{"formula": "AlSi3C3N", "sg": "Pm", "case": "(001) surface", "xc": "r2SCAN meta-GGA", "remark": "may be polar", "surface energy σ [J m⁻²]": 2.42}
{"formula": "Ca3In2As4", "sg": "Pnnm", "xc": "r²SCAN+rVV10", "volume per atom [Å^3/atom]": 25.4}